- Au2PdIn in P4/mmm, -2% biaxial strain in the (001) plane: PW91 electronic density of states near the Fermi level (within about 0.2 eV) 0.412 states/eV per atom, Fermi-surface average of vF 7.289 10⁵ m/s